Ti2N2O [Cmc21]
functional: AM05
average electron effective mass: 0.90 m_0

CsCl-type cobalt monosilicide
functional: WC
net spin moment: 0.25 μ_B/atom